{"formula": "isolated neutral Br–Nb atom pair", "case": "most stable electronic state found", "xc": "scalar-relativistic r²SCAN", "relative energy E_rel of the second-lowest vs. the lowest electronic configuration found at 1 Å [eV]": 0.21, "relative energy E_rel of the second-lowest vs. the lowest electronic configuration found at 1.1 Å [eV]": 0.45, "relative energy E_rel of the second-lowest vs. the lowest electronic configuration found at 1.2 Å [eV]": 0.17, "relative energy E_rel of the second-lowest vs. the lowest electronic configuration found at 1.3 Å [eV]": 0.36, "relative energy E_rel of the second-lowest vs. the lowest electronic configuration found at 1.4 Å [eV]": 0.54, "relative energy E_rel of the second-lowest vs. the lowest electronic configuration found at 1.5 Å [eV]": 0.43}
{"formula": "isolated neutral Ag–Ba atom pair", "case": "most stable electronic state found", "xc": "scalar-relativistic r²SCAN", "relative energy E_rel of the second-lowest vs. the lowest electronic configuration found at 2.6 Å [eV]": 0.54}
{"formula": "isolated neutral Kr–Cs atom pair", "case": "most stable electronic state found", "xc": "scalar-relativistic r²SCAN", "relative energy E_rel of the second-lowest vs. the lowest electronic configuration found at 0.35 Å [eV]": 0.73, "relative energy E_rel of the second-lowest vs. the lowest electronic configuration found at 0.4 Å [eV]": 0.61, "relative energy E_rel of the second-lowest vs. the lowest electronic configuration found at 0.5 Å [eV]": 0.35, "relative energy E_rel of the second-lowest vs. the lowest electronic configuration found at 0.9 Å [eV]": 0.89, "relative energy E_rel of the second-lowest vs. the lowest electronic configuration found at 1 Å [eV]": 0.50, "relative energy E_rel of the second-lowest vs. the lowest electronic configuration found at 1.1 Å [eV]": 0.07}
{"formula": "isolated neutral Sr–W atom pair", "case": "most stable electronic state found", "xc": "scalar-relativistic r²SCAN", "relative energy E_rel of the second-lowest vs. the lowest electronic configuration found at 0.35 Å [eV]": 0.46, "relative energy E_rel of the second-lowest vs. the lowest electronic configuration found at 0.9 Å [eV]": 0.26, "relative energy E_rel of the second-lowest vs. the lowest electronic configuration found at 1 Å [eV]": 0.83, "relative energy E_rel of the second-lowest vs. the lowest electronic configuration found at 1.1 Å [eV]": 0.95, "relative energy E_rel of the second-lowest vs. the lowest electronic configuration found at 1.2 Å [eV]": 0.96, "relative energy E_rel of the second-lowest vs. the lowest electronic configuration found at 1.3 Å [eV]": 0.13}
{"formula": "isolated neutral Al–Y atom pair", "case": "most stable electronic state found", "xc": "scalar-relativistic r²SCAN", "relative energy E_rel of the second-lowest vs. the lowest electronic configuration found at 0.5 Å [eV]": 0.67, "relative energy E_rel of the second-lowest vs. the lowest electronic configuration found at 0.6 Å [eV]": 0.95, "relative energy E_rel of the second-lowest vs. the lowest electronic configuration found at 0.7 Å [eV]": 0.99, "relative energy E_rel of the second-lowest vs. the lowest electronic configuration found at 0.8 Å [eV]": 0.26, "relative energy E_rel of the second-lowest vs. the lowest electronic configuration found at 0.9 Å [eV]": 0.75, "relative energy E_rel of the second-lowest vs. the lowest electronic configuration found at 1.1 Å [eV]": 0.48}
{"formula": "an isolated pair of neutral F and Fe atoms", "case": "lowest electronic state found", "xc": "scalar-relativistic r²SCAN", "relative energy E_rel of the second-lowest vs. the lowest electronic configuration found at 1.3 Å [eV]": 0.93, "relative energy E_rel of the second-lowest vs. the lowest electronic configuration found at 1.4 Å [eV]": 0.44, "relative energy E_rel of the second-lowest vs. the lowest electronic configuration found at 1.5 Å [eV]": 0.10}
{"formula": "isolated neutral Ne–Hg atom pair", "case": "most stable electronic state found", "xc": "scalar-relativistic r²SCAN", "relative energy E_rel of the second-lowest vs. the lowest electronic configuration found at 0.25 Å [eV]": 0.40, "relative energy E_rel of the second-lowest vs. the lowest electronic configuration found at 0.3 Å [eV]": 0.75, "relative energy E_rel of the second-lowest vs. the lowest electronic configuration found at 0.35 Å [eV]": 0.96, "relative energy E_rel of the second-lowest vs. the lowest electronic configuration found at 0.4 Å [eV]": 0.56, "relative energy E_rel of the second-lowest vs. the lowest electronic configuration found at 0.5 Å [eV]": 0.91, "relative energy E_rel of the second-lowest vs. the lowest electronic configuration found at 1 Å [eV]": 0.54}
{"formula": "an isolated pair of neutral Te and Hg atoms", "case": "lowest electronic state found", "xc": "scalar-relativistic r²SCAN", "relative energy E_rel of the second-lowest vs. the lowest electronic configuration found at 2.2 Å [eV]": 0.71, "relative energy E_rel of the second-lowest vs. the lowest electronic configuration found at 2.4 Å [eV]": 0.27, "relative energy E_rel of the second-lowest vs. the lowest electronic configuration found at 2.6 Å [eV]": 0.12}
{"formula": "an isolated pair of neutral F and Si atoms", "case": "lowest electronic state found", "xc": "scalar-relativistic r²SCAN", "relative energy E_rel of the second-lowest vs. the lowest electronic configuration found at 0.1 Å [eV]": 0.92, "relative energy E_rel of the second-lowest vs. the lowest electronic configuration found at 0.125 Å [eV]": 0.06, "relative energy E_rel of the second-lowest vs. the lowest electronic configuration found at 0.7 Å [eV]": 0.70}
{"formula": "isolated neutral Zr–Rh atom pair", "case": "most stable electronic state found", "xc": "scalar-relativistic r²SCAN", "relative energy E_rel of the second-lowest vs. the lowest electronic configuration found at 0.7 Å [eV]": 0.54, "relative energy E_rel of the second-lowest vs. the lowest electronic configuration found at 0.8 Å [eV]": 0.36, "relative energy E_rel of the second-lowest vs. the lowest electronic configuration found at 0.9 Å [eV]": 0.37, "relative energy E_rel of the second-lowest vs. the lowest electronic configuration found at 1 Å [eV]": 0.32, "relative energy E_rel of the second-lowest vs. the lowest electronic configuration found at 1.1 Å [eV]": 0.24, "relative energy E_rel of the second-lowest vs. the lowest electronic configuration found at 1.2 Å [eV]": 0.12}
{"formula": "isolated neutral F–V atom pair", "case": "most stable electronic state found", "xc": "scalar-relativistic r²SCAN", "relative energy E_rel of the second-lowest vs. the lowest electronic configuration found at 1.3 Å [eV]": 0.18, "relative energy E_rel of the second-lowest vs. the lowest electronic configuration found at 1.4 Å [eV]": 0.50, "relative energy E_rel of the second-lowest vs. the lowest electronic configuration found at 1.5 Å [eV]": 0.49}
{"formula": "isolated neutral Si–Rb atom pair", "case": "most stable electronic state found", "xc": "scalar-relativistic r²SCAN", "relative energy E_rel of the second-lowest vs. the lowest electronic configuration found at 0.7 Å [eV]": 0.31, "relative energy E_rel of the second-lowest vs. the lowest electronic configuration found at 0.8 Å [eV]": 0.20, "relative energy E_rel of the second-lowest vs. the lowest electronic configuration found at 0.9 Å [eV]": 0.60, "relative energy E_rel of the second-lowest vs. the lowest electronic configuration found at 1 Å [eV]": 0.08, "relative energy E_rel of the second-lowest vs. the lowest electronic configuration found at 1.1 Å [eV]": 0.77, "relative energy E_rel of the second-lowest vs. the lowest electronic configuration found at 2 Å [eV]": 0.60}
{"formula": "isolated neutral Ca–Br atom pair", "case": "most stable electronic state found", "xc": "scalar-relativistic r²SCAN", "relative energy E_rel of the second-lowest vs. the lowest electronic configuration found at 0.45 Å [eV]": 0.36, "relative energy E_rel of the second-lowest vs. the lowest electronic configuration found at 0.5 Å [eV]": 0.81, "relative energy E_rel of the second-lowest vs. the lowest electronic configuration found at 0.6 Å [eV]": 0.30, "relative energy E_rel of the second-lowest vs. the lowest electronic configuration found at 0.9 Å [eV]": 0.30, "relative energy E_rel of the second-lowest vs. the lowest electronic configuration found at 1 Å [eV]": 0.86, "relative energy E_rel of the second-lowest vs. the lowest electronic configuration found at 1.1 Å [eV]": 0.60}
{"formula": "an isolated pair of neutral Hf and Bi atoms", "case": "lowest electronic state found", "xc": "scalar-relativistic r²SCAN", "relative energy E_rel of the second-lowest vs. the lowest electronic configuration found at 1.1 Å [eV]": 0.43, "relative energy E_rel of the second-lowest vs. the lowest electronic configuration found at 1.4 Å [eV]": 0.14, "relative energy E_rel of the second-lowest vs. the lowest electronic configuration found at 1.5 Å [eV]": 0.06, "relative energy E_rel of the second-lowest vs. the lowest electronic configuration found at 1.6 Å [eV]": 0.65, "relative energy E_rel of the second-lowest vs. the lowest electronic configuration found at 1.8 Å [eV]": 0.05, "relative energy E_rel of the second-lowest vs. the lowest electronic configuration found at 2 Å [eV]": 0.36}
{"formula": "an isolated pair of neutral Ar and Xe atoms", "case": "lowest electronic state found", "xc": "scalar-relativistic r²SCAN", "relative energy E_rel of the second-lowest vs. the lowest electronic configuration found at 1.1 Å [eV]": 0.57, "relative energy E_rel of the second-lowest vs. the lowest electronic configuration found at 1.2 Å [eV]": 0.58, "relative energy E_rel of the second-lowest vs. the lowest electronic configuration found at 1.3 Å [eV]": 0.07, "relative energy E_rel of the second-lowest vs. the lowest electronic configuration found at 1.4 Å [eV]": 0.70, "relative energy E_rel of the second-lowest vs. the lowest electronic configuration found at 1.5 Å [eV]": 0.91, "relative energy E_rel of the second-lowest vs. the lowest electronic configuration found at 1.6 Å [eV]": 0.95}
{"formula": "isolated neutral Be–Sr atom pair", "case": "most stable electronic state found", "xc": "scalar-relativistic r²SCAN", "relative energy E_rel of the second-lowest vs. the lowest electronic configuration found at 1 Å [eV]": 1, "relative energy E_rel of the second-lowest vs. the lowest electronic configuration found at 1.1 Å [eV]": 0.89, "relative energy E_rel of the second-lowest vs. the lowest electronic configuration found at 1.2 Å [eV]": 0.80, "relative energy E_rel of the second-lowest vs. the lowest electronic configuration found at 1.3 Å [eV]": 0.76, "relative energy E_rel of the second-lowest vs. the lowest electronic configuration found at 1.4 Å [eV]": 0.75, "relative energy E_rel of the second-lowest vs. the lowest electronic configuration found at 1.5 Å [eV]": 0.64}
{"formula": "isolated neutral H–Y atom pair", "case": "most stable electronic state found", "xc": "scalar-relativistic r²SCAN", "relative energy E_rel of the second-lowest vs. the lowest electronic configuration found at 1.2 Å [eV]": 0.58, "relative energy E_rel of the second-lowest vs. the lowest electronic configuration found at 1.3 Å [eV]": 0.48, "relative energy E_rel of the second-lowest vs. the lowest electronic configuration found at 1.4 Å [eV]": 0.40, "relative energy E_rel of the second-lowest vs. the lowest electronic configuration found at 1.5 Å [eV]": 0.32}
{"formula": "isolated neutral Si–Pb atom pair", "case": "most stable electronic state found", "xc": "scalar-relativistic r²SCAN", "relative energy E_rel of the second-lowest vs. the lowest electronic configuration found at 0.25 Å [eV]": 0.50, "relative energy E_rel of the second-lowest vs. the lowest electronic configuration found at 0.3 Å [eV]": 0.15, "relative energy E_rel of the second-lowest vs. the lowest electronic configuration found at 0.35 Å [eV]": 0.19, "relative energy E_rel of the second-lowest vs. the lowest electronic configuration found at 0.4 Å [eV]": 0.31, "relative energy E_rel of the second-lowest vs. the lowest electronic configuration found at 0.45 Å [eV]": 0.33, "relative energy E_rel of the second-lowest vs. the lowest electronic configuration found at 0.5 Å [eV]": 0.36}
{"formula": "an isolated pair of neutral Co and Pt atoms", "case": "lowest electronic state found", "xc": "scalar-relativistic r²SCAN", "relative energy E_rel of the second-lowest vs. the lowest electronic configuration found at 0.6 Å [eV]": 0.05, "relative energy E_rel of the second-lowest vs. the lowest electronic configuration found at 0.7 Å [eV]": 0.39, "relative energy E_rel of the second-lowest vs. the lowest electronic configuration found at 0.8 Å [eV]": 0.53, "relative energy E_rel of the second-lowest vs. the lowest electronic configuration found at 0.9 Å [eV]": 0.70, "relative energy E_rel of the second-lowest vs. the lowest electronic configuration found at 1 Å [eV]": 0.87, "relative energy E_rel of the second-lowest vs. the lowest electronic configuration found at 1.1 Å [eV]": 0.96}
{"formula": "isolated neutral Nb–I atom pair", "case": "most stable electronic state found", "xc": "scalar-relativistic r²SCAN", "relative energy E_rel of the second-lowest vs. the lowest electronic configuration found at 2.4 Å [eV]": 0.25}
{"formula": "isolated neutral S–Y atom pair", "case": "most stable electronic state found", "xc": "scalar-relativistic r²SCAN", "relative energy E_rel of the second-lowest vs. the lowest electronic configuration found at 1 Å [eV]": 0.60, "relative energy E_rel of the second-lowest vs. the lowest electronic configuration found at 1.2 Å [eV]": 0.27, "relative energy E_rel of the second-lowest vs. the lowest electronic configuration found at 1.3 Å [eV]": 0.28, "relative energy E_rel of the second-lowest vs. the lowest electronic configuration found at 1.4 Å [eV]": 0.12}
{"formula": "isolated neutral Mo–Ba atom pair", "case": "most stable electronic state found", "xc": "scalar-relativistic r²SCAN", "relative energy E_rel of the second-lowest vs. the lowest electronic configuration found at 1.4 Å [eV]": 0.04, "relative energy E_rel of the second-lowest vs. the lowest electronic configuration found at 1.5 Å [eV]": 0.20, "relative energy E_rel of the second-lowest vs. the lowest electronic configuration found at 1.6 Å [eV]": 0.51, "relative energy E_rel of the second-lowest vs. the lowest electronic configuration found at 1.8 Å [eV]": 0.69, "relative energy E_rel of the second-lowest vs. the lowest electronic configuration found at 2 Å [eV]": 0.64, "relative energy E_rel of the second-lowest vs. the lowest electronic configuration found at 2.2 Å [eV]": 0.12}
{"formula": "isolated Ir⁰–Ir⁰ atom pair", "case": "most stable electronic state found", "xc": "scalar-relativistic r²SCAN", "relative energy E_rel of the second-lowest vs. the lowest electronic configuration found at 1.1 Å [eV]": 0.19, "relative energy E_rel of the second-lowest vs. the lowest electronic configuration found at 1.2 Å [eV]": 0.26, "relative energy E_rel of the second-lowest vs. the lowest electronic configuration found at 1.3 Å [eV]": 0.71, "relative energy E_rel of the second-lowest vs. the lowest electronic configuration found at 1.5 Å [eV]": 0.85, "relative energy E_rel of the second-lowest vs. the lowest electronic configuration found at 1.6 Å [eV]": 0.40, "relative energy E_rel of the second-lowest vs. the lowest electronic configuration found at 1.8 Å [eV]": 0.02}
{"formula": "an isolated pair of neutral V and Pt atoms", "case": "lowest electronic state found", "xc": "scalar-relativistic r²SCAN", "relative energy E_rel of the second-lowest vs. the lowest electronic configuration found at 1.1 Å [eV]": 0.31, "relative energy E_rel of the second-lowest vs. the lowest electronic configuration found at 1.2 Å [eV]": 0.09, "relative energy E_rel of the second-lowest vs. the lowest electronic configuration found at 1.3 Å [eV]": 0.33, "relative energy E_rel of the second-lowest vs. the lowest electronic configuration found at 1.4 Å [eV]": 0.68, "relative energy E_rel of the second-lowest vs. the lowest electronic configuration found at 1.6 Å [eV]": 0.98, "relative energy E_rel of the second-lowest vs. the lowest electronic configuration found at 1.8 Å [eV]": 0.52}
{"formula": "isolated neutral Co–Ag atom pair", "case": "most stable electronic state found", "xc": "scalar-relativistic r²SCAN", "relative energy E_rel of the second-lowest vs. the lowest electronic configuration found at 1 Å [eV]": 0.09, "relative energy E_rel of the second-lowest vs. the lowest electronic configuration found at 1.1 Å [eV]": 0.21, "relative energy E_rel of the second-lowest vs. the lowest electronic configuration found at 1.2 Å [eV]": 0.27, "relative energy E_rel of the second-lowest vs. the lowest electronic configuration found at 1.3 Å [eV]": 0.37, "relative energy E_rel of the second-lowest vs. the lowest electronic configuration found at 1.4 Å [eV]": 0.24, "relative energy E_rel of the second-lowest vs. the lowest electronic configuration found at 1.5 Å [eV]": 0.19}
{"formula": "isolated neutral Ni–Y atom pair", "case": "most stable electronic state found", "xc": "scalar-relativistic r²SCAN", "relative energy E_rel of the second-lowest vs. the lowest electronic configuration found at 0.4 Å [eV]": 0.59, "relative energy E_rel of the second-lowest vs. the lowest electronic configuration found at 0.45 Å [eV]": 0.69, "relative energy E_rel of the second-lowest vs. the lowest electronic configuration found at 0.5 Å [eV]": 0.96, "relative energy E_rel of the second-lowest vs. the lowest electronic configuration found at 0.6 Å [eV]": 0.11, "relative energy E_rel of the second-lowest vs. the lowest electronic configuration found at 0.7 Å [eV]": 0.37, "relative energy E_rel of the second-lowest vs. the lowest electronic configuration found at 0.8 Å [eV]": 0.40}
{"formula": "an isolated pair of neutral Li and Mg atoms", "case": "lowest electronic state found", "xc": "scalar-relativistic r²SCAN", "relative energy E_rel of the second-lowest vs. the lowest electronic configuration found at 1.3 Å [eV]": 0.89, "relative energy E_rel of the second-lowest vs. the lowest electronic configuration found at 1.4 Å [eV]": 0.85, "relative energy E_rel of the second-lowest vs. the lowest electronic configuration found at 1.5 Å [eV]": 0.72, "relative energy E_rel of the second-lowest vs. the lowest electronic configuration found at 1.6 Å [eV]": 0.58, "relative energy E_rel of the second-lowest vs. the lowest electronic configuration found at 1.8 Å [eV]": 0.29, "relative energy E_rel of the second-lowest vs. the lowest electronic configuration found at 2 Å [eV]": 0.01}
{"formula": "an isolated pair of neutral Ti and Ir atoms", "case": "lowest electronic state found", "xc": "scalar-relativistic r²SCAN", "relative energy E_rel of the second-lowest vs. the lowest electronic configuration found at 1.6 Å [eV]": 0.55}
{"formula": "isolated neutral Li–Ti atom pair", "case": "most stable electronic state found", "xc": "scalar-relativistic r²SCAN", "relative energy E_rel of the second-lowest vs. the lowest electronic configuration found at 0.8 Å [eV]": 0.77, "relative energy E_rel of the second-lowest vs. the lowest electronic configuration found at 0.9 Å [eV]": 0.37, "relative energy E_rel of the second-lowest vs. the lowest electronic configuration found at 1 Å [eV]": 0.06, "relative energy E_rel of the second-lowest vs. the lowest electronic configuration found at 1.1 Å [eV]": 0.16, "relative energy E_rel of the second-lowest vs. the lowest electronic configuration found at 1.2 Å [eV]": 0.33, "relative energy E_rel of the second-lowest vs. the lowest electronic configuration found at 1.3 Å [eV]": 0.45}
{"formula": "isolated neutral He–In atom pair", "case": "most stable electronic state found", "xc": "scalar-relativistic r²SCAN", "relative energy E_rel of the second-lowest vs. the lowest electronic configuration found at 0.2 Å [eV]": 0.99, "relative energy E_rel of the second-lowest vs. the lowest electronic configuration found at 0.25 Å [eV]": 0.61, "relative energy E_rel of the second-lowest vs. the lowest electronic configuration found at 0.3 Å [eV]": 0.24, "relative energy E_rel of the second-lowest vs. the lowest electronic configuration found at 0.35 Å [eV]": 0.11, "relative energy E_rel of the second-lowest vs. the lowest electronic configuration found at 0.4 Å [eV]": 0.11, "relative energy E_rel of the second-lowest vs. the lowest electronic configuration found at 0.45 Å [eV]": 0.15}
{"formula": "isolated neutral As–Sr atom pair", "case": "most stable electronic state found", "xc": "scalar-relativistic r²SCAN", "relative energy E_rel of the second-lowest vs. the lowest electronic configuration found at 1.2 Å [eV]": 0.38, "relative energy E_rel of the second-lowest vs. the lowest electronic configuration found at 1.3 Å [eV]": 0.81, "relative energy E_rel of the second-lowest vs. the lowest electronic configuration found at 2.2 Å [eV]": 0.58, "relative energy E_rel of the second-lowest vs. the lowest electronic configuration found at 2.4 Å [eV]": 0.04}
{"formula": "isolated Hg⁰–Hg⁰ atom pair", "case": "most stable electronic state found", "xc": "scalar-relativistic r²SCAN", "relative energy E_rel of the second-lowest vs. the lowest electronic configuration found at 1.5 Å [eV]": 0.49, "relative energy E_rel of the second-lowest vs. the lowest electronic configuration found at 1.6 Å [eV]": 0.26}